DFT results

Task: estimate the HSE result for a freestanding sheet of PtSSe (remark: doubtful).
Answer: ionization energy 6.9 eV

Task: estimate the r²SCAN result for the (10-10) surface of wurtzite MgO in P63mc (14.3 Å film).
Answer: mean distance to the nearest neighbour 1.936 Å, distance between the film's outermost nuclei 12.20 Å and shortest distance between two atoms 1.879 Å

Task: estimate the DFT-LDA result for a (100)-oriented surface of SnSi2CGe2 in Imm2, no. 44 (5.4 Å film).
Answer: density of states within about 0.2 eV of the Fermi level 0.303 states/eV per atom

Q: What does GGA-PBEsol give for ordered PbSi1.25Ge0.75 in P3m1, no. 156 (remark: doubtful: it includes the strain energy of another functional's geometry)?
A: The energy of mixing from PbGe2 and PbSi2 in the P-6m2 structure is 16.82 meV/atom.

Task: estimate the GGA-PBEsol result for substitutional phosphorus on the carbon site (P_{C}) (site 3 of 4) in VSi3C4 in P3m1, no. 156 (1 in 16).
Answer: substitution energy 1.5 eV

Q: What does vdW-DF-cx give for a neutral phosphorus vacancy defect (Vac_{P}) in cristobalite-like BPO4 (30-atom cell)?
A: The net spin moment of the cell is 1 μB and the largest spin moment on one atom is 0.237 μB.

Task: estimate the HSE06@PBE result for a (10-10)-oriented surface of wurtzite GaP (10.1 Å film).
Answer: electron affinity 3.5 eV
In experiments on GaP (zincblende, F-43m), the electron affinity is 3.65 eV (300 K).

Q: What does DFT-LDA give for a freestanding sheet of Sc4SSe3Te2?
A: The electron affinity is 5.3 eV.

Q: What does SevenNet-l3i5 (machine-learned potential) give for substitutional phosphorus on the sulfur site (P_{S}) in LiGaS2 in P-3m1, no. 164 (1 in 18)?
A: The substitution energy is 1.7 eV.

Task: estimate the PET-MAD-S 1.6 (machine-learned potential) result for InGaAu2S6 in P1.
Answer: transverse speed of sound in a polycrystal 1.783 km/s and elastic Debye temperature 207.0 K

Q: What does GGA-PBEsol give for substitutional cobalt on the ruthenium site (Co_{Ru}) (next to 1 Ge, 6 Ru and 6 Si) in ordered RuGe0.25Si0.75 in R3, no. 146 (1 in 16)?
A: The net spin moment of the cell is 0.994 μB and the largest spin moment on one atom is 0.595 μB.

Task: estimate the DFT-LDA result for a neutral oxygen interstitial (O_{i}) in δ-MoN in P63mc, no. 186 (32-atom cell).
Answer: density of states within about 0.4 eV of the Fermi level 0.448 states/eV per atom

Q: What does GGA-PBEsol give for the (11-20) surface of HCdOCl in P63mc (3.7 Å film)?
A: The surface energy is 0.3 J/m2.

Q: What does GGA-PBEsol give for a (100)-oriented surface of tetragonal HfO2 (7.1 Å film)?
A: The ionization energy is 5.8 eV.

Task: estimate the MACE-MPA-0+D3(BJ) (machine-learned potential) result for the (11-20) surface of wurtzite InN in P63mc (5.4 Å film).
Answer: surface energy 1.7 J/m2

Q: What does GGA-PBE give for a (110)-oriented surface of zinc-blende AlN (12.4 Å film)?
A: The ionization energy is 5.6 eV.
Measurements on AlN (P63mc) find an ionisation energy of 9.5 eV (air-exposed epitaxial film, unchanged after sputter and anneal, synchrotron ARUPS).

Task: estimate the vdW-DF result for a (111)-oriented surface of vacancy-ordered double perovskite Rb2PdCl6 in Fm-3m, no. 225 (22.7 Å film).
Answer: theoretical band gap 1.2 eV

Q: What does rVV10 give for SnPbGe2Se4 in Pm, no. 6?
A: The hole mass (harmonic mean over directions) is 0.347 m_e, the shear modulus (Hill average) is 13.60 GPa, the Young's modulus (Hill average) is 35.18 GPa, the highest zone-centre vibration of the computed cell is 188.9 cm⁻¹ and the Poisson's ratio (Hill average) is 0.293.

Task: estimate the GGA-PBEsol result for a (11-20)-oriented surface of LaY2 in P-6m2, no. 187 (5.4 Å film).
Answer: density of states within about 0.2 eV of the Fermi level 2.030 states/eV per atom

Task: estimate the GGA-PBE result for the (001) surface of Si2C in Fd-3m (6.1 Å film).
Answer: work function 3.8 eV

Task: estimate the HSEsol result for rhombohedral In2O3.
Answer: theoretical band gap 2.3 eV
As measured, In2O3 (R-3c) has a band gap of 3.0 eV (corundum type, approximate).

Task: estimate the r²SCAN result for Ta4AlC3 in P63/mmc, no. 194.
Answer: lattice constant a 3.125 Å and lattice constant c 24.15 Å
Measurements on Ta4AlC3 (P63/mmc) find a = 3.1, c = 24.1 Å (α).

Task: estimate the GGA-PBE result for HfVGe in I4/mmm.
Answer: volume 17 Å³/atom

Q: What does PET-MAD-S 1.6 (machine-learned potential) give for In3PAsSb in Cm, no. 8?
A: The volume is 29 Å³/atom.